| Crystal | Symmetry | Case | Theory | Remark | Result |
|---|---|---|---|---|---|
| gas-phase dissociative electron attachment e⁻ + Ru(allyl)(CO) → Ru(CO) + allyl⁻ | - | - | ωB97M-V//ωB97X-D3(BJ) | not checked against measurements | minimum energy thermochemically required for the reaction at 0 K 2.36 eV |
| the aqueous cleavage of the Si-O bond of SiF3-OSiH3 (a cluster model of SiO2) by NH3 | - | 3 further explicit waters, etchant at 1 mol/L, an alternative to the lowest path found, associative path | PBE0-D3(BJ)/SMD//B3LYP-D4 | this method missed its lab check; rough, as a constrained structure stands in for a saddle | effective activation Gibbs energy at 25 °C (maximum rise above the lowest preceding minimum, reactants included) 84.4 kJ mol⁻¹ |
| InGaZnO4 | P2/m | Sn on In's site next to a vacancy of Ga, Ga and Zn ordered in rows, charge -1, spin 1/2, on the In site with 6 O at a mean 2.19 Å, about C1 symmetry, nucleus: In with 6 O at 2.13 to 2.31 Å, 4.82 Å from the atom with the most spin | DD-PBE0 on HSE06 geometries | the isotropic part lacks core polarization | isotropic hyperfine coupling constant a_iso for ¹¹⁵In -3.89 MHz; ¹¹⁵In anisotropic HF coupling A_aniso (A∥ = A_iso + 2A_aniso) 0.17 MHz |
| the gas-phase dissociative ionization e⁻ + SiHCl2I → SiHCl2⁺ + I + 2 e⁻ | - | - | CCSD(T)//ωB97X-D3(BJ) | not checked against measurements | minimum energy thermochemically required for the reaction at 0 K 10.88 eV |
| an adlayer of NO on Hf/N-terminated HfN(100) | - | 1.03 nm² cell | rev-vdW-DF2 | not checked against measurements | average E_ads at 1.0 adsorbates/nm², negative for exothermic adsorption -2.98 eV; average E_ads at 1.9 adsorbates/nm², negative for exothermic adsorption -2.97 eV; average E_ads at 2.9 adsorbates/nm², negative for exothermic adsorption -2.97 eV; average E_ads at 3.9 adsorbates/nm², negative for exothermic adsorption -2.88 eV; average E_ads at 4.9 adsorbates/nm², negative for exothermic adsorption -2.72 eV |
| the aqueous cleavage of the Si-O bond of SiF3-OSi(OH)2F (a cluster model of SiO2) by water (helped by H3PO4) | - | 3 further explicit waters, etchant at 1 mol/L, associative path | r2SCAN-D4/SMD//B3LYP-D4 | this method missed its lab check | G(reactant complex) − G(separated reactants) at 25 °C -1.9 kJ mol⁻¹; Gibbs energy change from the separated reactants to the first intermediate (adduct) at 25 °C 8.0 kJ mol⁻¹; ΔG‡(TS2, H transfer) measured from the separated reactants at 25 °C 13.1 kJ mol⁻¹; free energy of intermediate 2 (an adduct) with respect to the isolated reactants at 25 °C 2.2 kJ mol⁻¹; Gibbs free energy of TS3 (Si-O bond cleavage and H transfer) relative to the separated reactants at 25 °C 29.4 kJ mol⁻¹; product-complex free energy at 25 °C, referenced to the free reactants 18.5 kJ mol⁻¹ |
| single F-for-O substitution in an amorphous oxide with cation composition In:Ga:Zn = 1:4:1 | - | at an O site with original Ga–O bond lengths of 1.81, 1.93 and 1.94 Å, EF at the CBM, referenced to ½F2 and ½O2 | DFT-r2SCAN | a learned potential made the glass; not checked against measurements; one site in one model; the ion has left its site, so it's more like an interstitial near a neutral vacancy | energy required to form the defect in charge state -1 1.00 eV |
| Rh | Fm-3m | Os on Rh's site at the 1/2⟨110⟩ edge dislocation, 1/2⟨110⟩(111) slip system, dislocation line along ⟨112⟩, one defect every 9.3 Å along the dislocation | DFT-PBEsol | - | nearest-neighbor distance of Os in the bulk 2.66 Å; Lowdin charge of Os, bulk 0.25 e |
| Al(CH3)F2 adsorbed on Mo(111) | - | - | optB88-vdW//rev-vdW-DF2 | the same calculation in rev-vdW-DF2 missed its lab check | adsorbate binding energy (negative = attractive) -2.94 eV; reaction energy to form it from solid aluminum and gaseous CH4, HF and H2 -5.29 eV |
| polar orthorhombic (Pca21) Hf0.5Zr0.5O2 with La on 6.25% of the cation sites, Sc on 6.25% of the cation sites and compensating vacancies on 3.12% of the O sites | - | stress-free, one quasi-random Hf14Zr14La2Sc2O62 cell, single domain, axis 1 the long one and 3 along the polarization as counted from fluorite | DFT-r2SCAN | not checked against measurements; the polar phase is strongly distorted | piezoelectric charge coefficient (d33) -0.8 pm/V; piezoelectric charge coefficient (d31) 1.3 pm/V; piezoelectric charge coefficient (d32) -2.6 pm/V; piezoelectric charge coefficient (d15) 3.0 pm/V; piezoelectric charge coefficient (d24) 11.3 pm/V; effective piezoelectric coefficient d33,f of a clamped film along c -1.38 pm/V |
| β-Ga2O3 | C2/m | Al on Ga's site next to interstitial Ga, charge +1, on the Ga site with 4 O at 1.84 to 1.87 Å, atom: O with 1 Al at 1.72 Å and 2 Ga at 1.85 to 1.92 Å, 1.7 Å from the defect | HSE06 ΔSCF on r2SCAN geometries | such values missed their lab check | ΔEB(O 1s) relative to the same site in the perfect lattice 0.41 eV; O 1s core-level binding energy shift relative to the average over O sites in the perfect crystal 0.54 eV |
| ferroelectric LiO3Ta | - | Si_Ta center, chemical potentials referenced to the elemental phases | DFT-HSE06 | a hybrid suits this metal reservoir poorly; not checked against measurements | defect formation energy at mid-gap 3.19 eV; favored charge state for the Fermi level at the gap center -1 e; defect formation energy ΔHD,q (q = +3, EF = EV) -0.52 eV; defect formation energy ΔHD,q (q = -1, EF = EV) 5.93 eV |
| amorphous TiO2 with 4.1 OH/nm² | - | reaction O-H* + Mo(MeCp)(CO)2(NO) → O-Mo(CO)2(NO)* + MeCpH (Mo(MeCp)(CO)2(NO) = dicarbonyl(methylcyclopentadienyl)(nitrosyl)molybdenum), lateral cell area 1.46 nm², under 10 Pa of gas | transition-state theory on rev-vdW-DF2//r2SCAN+rVV10 | not checked against measurements; one patch of a glass that a learned potential made | Ea,des of the gaseous product at 250 °C (Arrhenius) 0.92 eV; 250 °C desorption rate constant of the gaseous product, as log10(k/s⁻¹) 8.5 |
| gaseous TaF3Cl | - | name: chlorotrifluorotantalum | binary-encounter-Bethe (BEB) theory on Hartree-Fock orbitals with an ωB97M-V threshold | not checked against measurements; Hartree-Fock's electronic state may differ from DFT's | electron collisional ionisation rate coefficient in a Maxwellian plasma with kT_e = 2 eV 1.4e-16 m³/s; electron collisional ionisation rate coefficient in a Maxwellian plasma with kT_e = 3 eV 1.1e-15 m³/s; electron collisional ionisation rate coefficient in a Maxwellian plasma with kT_e = 5 eV 7.8e-15 m³/s; electron collisional ionisation rate coefficient in a Maxwellian plasma with kT_e = 10 eV 4.8e-14 m³/s |
| wurtzite ZnO with 25% Li and 25% Al on the cation sublattice | - | σ = 0, single SQS configuration, Zn24Li12Al12O48 | r2SCAN+rVV10 | not checked against measurements | thickness coupling coefficient kt² 11.5 % |
| surface Si vacancy on Si-terminated IrSi(011) (MnP structure) | - | most stable termination, unreconstructed | DFT-PBEsol | the same calculation in r2SCAN missed its lab check on pure metals' adatoms; the perfect crystal would probably distort at 0 K; a lower path may exist; the crystal distorts easily, so it may depend on the cell; may not be converged with the cell's size | diffusion activation energy Q = E_f + Em along [100], stoichiometric crystal at 300 °C 3.91 eV |